ordered Mg0.5Zn0.5GaAlTeSe3 (P1); r2SCAN+rVV10; E_form: -0.84 eV atom⁻¹
Ta3Ga2B4 (Immm); r²SCAN; magnetic moment: 0.00 μ_B/atom
ThTe (I41md); r2SCAN+rVV10; computed energy gap: 0.00 eV
ordered CdSn0.5Ge0.5N2 (I-42m); r²SCAN; magnetic moment: 0.00 μ_B/atom
mixed-valence perovskite CsAuI3, (100)-oriented surface; r2SCAN+rVV10; specific surface energy: 0.21 J m⁻²
Bi2MnO4 (P42/mbc); r2SCAN+rVV10; E_form: -1.49 eV atom⁻¹
SrHg4In2 (I4/mmm); r²SCAN; magnetic moment: 0.00 μ_B/atom
Be2Si (Fm-3m); r²SCAN; shear modulus G: 58 GPa; modulus of elasticity: 147 GPa
CsTh2As2P (P3m1), (11-20)-oriented surface; r2SCAN+rVV10; specific surface energy: 1.08 J m⁻²
Sc2Ru (I4/mmm); r²SCAN; bulk elastic modulus: 87 GPa
NiPt2 (P-3m1); PBEsol; mass per unit volume: 18.09 g cm⁻³; energy above the lowest-energy combination of other phases: 33 meV per atom; N(EF): 1.62 per eV per atom
ScAg3 (I4/mmm); r²SCAN; volume per atom: 18.1 Å3/atom
RbYTe4 (P4/nbm), elements: metals; r2SCAN+rVV10 (remark: another defect is cheaper); lowest antisite pair formation energy: 3.06 eV
ordered Cs0.5Na0.5Tl3Sr6O8 (P3m1); derived from HSE06, and from the study of doping limits (r2SCAN+rVV10, against HSE06's band edges); separation of the n-type and p-type Fermi-level pinning energies: 0.76 eV
TlSeIO7 (P1); a learned potential, on a structure that the potential relaxed and DFT didn't; volume after relaxation with a machine-learning interatomic potential instead of DFT: 14.18 Å3/atom; MLIP formation energy (MLIP-relaxed structure, no DFT relaxation): -0.612 eV atom⁻¹; MLP-predicted formation energy with respect to competing phases for a structure relaxed by the MLP only, without DFT: 0.0 meV per atom
Sc16PoTe8S15 (Cmm2); HSEsol; magnetic moment: 0.00 μ_B/atom
Ta4VW2Sn2 (I4/mmm); r²SCAN; magnetic moment: 0.00 μ_B/atom
CsTi15O6N12 (P-31m); r²SCAN; magnetic moment: 0.00 μ_B/atom
ordered Rb0.5Na0.5InF3 (Pc); r2SCAN+rVV10; bulk elastic modulus: 44 GPa
ordered Mg0.5Zn0.5BeTe2 (I-4); r²SCAN; magnetic moment: 0.00 μ_B/atom
TaW6Pt (P4/nmm); r²SCAN; shear modulus G: 134 GPa; modulus of elasticity: 350 GPa
Sr2InN (Cmcm); r²SCAN; E_form: -0.65 eV atom⁻¹
B2AsP (Pna21); r2SCAN+rVV10; mass per unit volume: 4.21 g cm⁻³; energy above the lowest-energy combination of other phases: 20 meV per atom; cohesive energy (E_coh): 5.09 eV atom⁻¹
Li3Y4AgSe8 (R-3m); r²SCAN; volume per atom: 23.5 Å3/atom